First-principles data

## low-density a-InGaZnO$_4$ (ρ = 4.75 g/cm³), In atom (with a share of the trapped electrons; neighbours O at 2.14, 2.16 and 2.19 Å; nearest metal Zn at 2.57 Å; 2.28 Å from the defect) at an O vacancy (charge 0; the missing O was bonded to 1 In, 1 Ga and 2 Zn; nearest metals Zn at 2.1 Å, Ga at 2.2 Å, In at 2.3 Å, Zn at 2.4 Å and Zn at 3.0 Å)
DFT (r2SCAN) results
remark: a learned potential made the glass
excess s-electron population in the atomic sphere over that of the same atom in the absence of the defect: 0.21